{"compound": "4H-SiC", "system": "complex formed by fluorine replacing carbon and vanadium replacing silicon, 4H polytype, charge +3, Cs symmetry, atom: the defect's F, with 3 Si as neighbours", "method": "HSE06 at r2SCAN's lattice", "highest single-atom vibrational wavenumber with all other atoms frozen [cm⁻¹]": 319}